Task: estimate the r2SCAN+rVV10 result for a single Ru adatom on W(110) under 1.5% of biaxial tension.
Answer: closest W separation at the diffusion saddle point (lowest-barrier hop) 2.34 Å, saddle-point height over the outermost atom of the clean surface, lowest-energy hopping path 1.83 Å, Bader partial charge at the lowest-barrier hop's transition state -0.57 e and unsigned Hirshfeld spin moment of the adatom in the transition state for the easiest hop 0.00 μB